Calculations on a surface Hf atom (bonded to 6 O, and to O of the adsorbate; 1.9 Å below the adsorbate-free surface's top heavy atom; one of 2 alike) beside the adsorbed product of the step W(CO)6 → W(CO)5* + CO on hydroxyl-covered monoclinic HfO₂(1̄11) with OH densities of 2.3 nm⁻² (terminal) and 2.3 nm⁻² (bridging) (adsorbed at an areal density of 0.76/nm²) with r2SCAN on r2SCAN+rVV10 geometries (remark: the product may have lower forms) yield a Hf Bader charge (ground state) of 2.65 e, a Hf Bader charge (core-hole state, incl. hole charge) of 2.78 e and an initial-state ΔBE(Hf 4f7/2) range across like atoms (max − min) of 0.09 eV.
Calculations on the reaction O-Hf(C5H5)2Me* + H2O → O-Hf(C5H5)2(OH)* + CH4 (co-reactant's ligand exchange; following O-H* + HfCp2Me2 → O-Hf(C5H5)2Me* + CH4; the grafted Hf is bonded to one O of the surface) on OH-terminated α-cristobalite SiO₂(101), 4.9 single SiOH/nm² (periodic surface cell, 1.63 nm²) with transition-state theory on RPBE//r2SCAN+rVV10 (remark: r2SCAN+rVV10 missed its lab check on barriers; the saddle may be that of another motion) yield a log k (base 10, s⁻¹) referenced to the adsorbed state, T = 300 °C of 3.5 and a log k (base 10, s⁻¹) referenced to the adsorbed state, T = 400 °C of 4.9.